Simulation summary

compound, symmetry, system, theory, remark, computed bandgap [eV]
PbCd₃Se₃Te, Pmm2, "(010) biaxial strain, ε∥ = +3%, ε⊥ = 0", DFT-r2SCAN, -, 1.6
Rb₄CsH₅, R3̄m, -, r2SCAN50, -, 6.1
CdIn₂PbO₆, R3, -, SCAN+rVV10, -, 0.6
TiSn₃S₄Se₄, P3m1, -, rev-vdW-DF2, -, 0.2
LiCaSeCl, R3m, -, DD-PBE0, -, 5.1
AcCuTeO₆, P312, -, AM05+U, -, 0.8
Sr2ZnCdO2Se2, Cm, on the lattice of Sr2ZnCdO2Te2, DD-r2SCANH, -, 3.2
NbNi₄Ga, P1̄, -, DFT-HSE06, doubtful: it relaxed to a cell whose proportions differ from the given one's by over 8%, 0.0
Ca3SnF2, Cmcm, +1.6% biaxial strain in the (001) plane, WC, -, 1.1
KAlS₂, P4̄m2, -, r2SCANh, -, 3.0
PbZn₃S₂Se₂, Cmm2, -, DFT-HSE06, -, 1.6
Sr₃TiAl₂O₉, P3̄m1, +1% isotropic strain within the (0001) plane, SG4, -, 0.0
V₆Sn₂O, P3̄m1, fixed Ti₆Sn₂O cell, PBEsol+DMFT, -, 0.0
BeMg3Te4, Cm, -1% uniaxial strain along [010], SCAN+rVV10, -, 2.7
InNbCu₄, F4̄3m, -, HISS, -, 0.0
inverse perovskite Sc₃InN, -, "-3% uniaxial deformation along [111], cell otherwise fixed", DFT-HSE06, -, 0.0